Computed values

bare β-Ga2O3(010), surface Ga atom (bonded to 4 O; 0.3 Å below the adsorbate-free surface's top heavy atom) beside intact adsorbed hexafluoroacetylacetone (enol), coverage 0.73 per nm² | HSE06 ΔSCF on r2SCAN+rVV10 geometries (remark: its lab check passed, but had no case like this; the surface is metastable, as it has a lower form; at best metastable, as a reacted form is lower; a bond of the surface opens) | core-level Ga 2p3/2 binding-energy shift (relative to the substrate's own line): 0.45 eV